Calculated properties

unterminated diamond(001) surface in its 2×1 reconstruction, neutral As atom on C's site, 1.01 nm² supercell | HSE06-D3(BJ)//r²SCAN+rVV10 (remark: r2SCAN+rVV10 missed its lab check; a carrier lies partly on the slab's underside; includes a rearrangement of the surface; its electronic state is in doubt; the reference's carrier lies at the surface, so it depends on that one's depth) | ΔE(9→top), negative when favorable: -8.76 eV | layer-9-to-layer-3 segregation energy, beneath-dimer-row position, negative values favour segregation: -1.39 eV
hydrogen-covered diamond (001) with 2×1 periodicity, neutral Sn atom on C's site, 1.01 nm² supercell | r²SCAN+rVV10 (remark: this method missed its lab check; includes a rearrangement of the surface) | ΔE(9→top), negative when favorable: -9.77 eV | segregation energy from layer 9 to layer 2, negative if favorable: -6.64 eV | E_seg(9→3), inter-row site, negative = favourable: -3.89 eV | layer-9-to-layer-3 segregation energy, beneath-dimer-row position, negative values favour segregation: -0.68 eV | segregation energy from layer 9 to layer 4 (between dimer rows), negative if favorable: -2.31 eV | layer-9-to-layer-4 segregation energy, beneath-dimer-row position, negative values favour segregation: 1.34 eV
H-covered 3C-SiC(001)-2×1, neutral B atom on Si's site, 1.52 nm² cell | RPBE//r²SCAN+rVV10 (remark: r2SCAN+rVV10 missed its lab check; a carrier lies partly on the slab's underside; may include the trapping of the dopant's carrier) | ΔE(9→top), negative when favorable: -1.09 eV | E_seg(9→3), inter-row site, negative = favourable: 0.25 eV | E_seg (layer 9 → layer 1), with that site's H released as ½ H2(g), negative if favorable: -1.38 eV
H-passivated Si(001)-(2×1) with −1.5% biaxial in-plane strain, neutral Pb atom on Si's site, 2.29 nm² supercell | r²SCAN+rVV10 (remark: this method missed its lab check) | ΔE(9→top), negative when favorable: -0.19 eV | segregation energy from layer 9 to layer 2, negative if favorable: -0.26 eV | E_seg(9→3), inter-row site, negative = favourable: -0.30 eV | layer-9-to-layer-3 segregation energy, beneath-dimer-row position, negative values favour segregation: 0.03 eV | segregation energy from layer 9 to layer 4 (between dimer rows), negative if favorable: -0.26 eV | layer-9-to-layer-4 segregation energy, beneath-dimer-row position, negative values favour segregation: 0.19 eV
clean Si(001)-(2×1) modelled with a four-dimer supercell, neutral Bi atom on Si's site, 1.18 nm² supercell | RPBE//r²SCAN+rVV10 (remark: r2SCAN+rVV10 missed its lab check) | ΔE(9→top), negative when favorable: -2.25 eV | segregation energy from layer 9 to layer 2, negative if favorable: -0.81 eV | E_seg(9→3), inter-row site, negative = favourable: -0.62 eV | segregation energy from layer 9 to layer 4 (between dimer rows), negative if favorable: -0.52 eV | E(layer 6) − E(layer 9): -0.23 eV
clean Ge(001)-2x1 with its in-plane lattice constant changed by −3.0%, neutral Te atom on Ge's site, 1.20 nm² supercell | HSE06-D3(BJ)//r²SCAN+rVV10 (remark: r2SCAN+rVV10 missed its lab check; includes a rearrangement of the surface; may include the trapping of the dopant's carrier) | ΔE(9→top), negative when favorable: -3.82 eV | layer-9-to-layer-4 segregation energy, beneath-dimer-row position, negative values favour segregation: -1.20 eV
clean Si(001)-2x1 with its in-plane lattice constant changed by +1.5%, neutral Ga atom on Si's site, 2.44 nm² supercell | RPBE//r²SCAN+rVV10 (remark: r2SCAN+rVV10 missed its lab check; a bare dimer is flat rather than buckled in some state; may include the trapping of the dopant's carrier; on this stretched face a flat dimer may be lower) | ΔE(9→top), negative when favorable: -1.15 eV | segregation energy from layer 9 to layer 2, negative if favorable: -0.58 eV | E_seg(9→3), inter-row site, negative = favourable: -0.21 eV | layer-9-to-layer-3 segregation energy, beneath-dimer-row position, negative values favour segregation: -0.54 eV | segregation energy from layer 9 to layer 4 (between dimer rows), negative if favorable: -0.23 eV | layer-9-to-layer-4 segregation energy, beneath-dimer-row position, negative values favour segregation: -0.07 eV